* AlN(10-10) with 6.5 × 10¹⁴ OH cm⁻² replaced by Br, starting from one OH per top Al and one H per top N, cell area 0.93 nm²: r2SCAN+rVV10 (remark: from a provisional projection; the starting surface has a lower form) initial-state average ICOHP of the back bonds to N left unbroken, for surface Al that gains 1 added Br neighbours -5.43 eV, mean ICOHP per intact Al–N back bond in the modified surface, surface Al carrying 1 added Br -5.31 eV
* GaN(10-10), with one NH2 on each top Ga and one H on each top N, after replacing 2.0 NH2 per nm² by Br, 0.99 nm² cell: r2SCAN+rVV10 (remark: from a provisional projection) initial-state average ICOHP of the back bonds to N left unbroken, for surface Ga that gains 1 added Br neighbours -5.46 eV, mean ICOHP per intact Ga–N back bond in the modified surface, surface Ga carrying 1 added Br -5.71 eV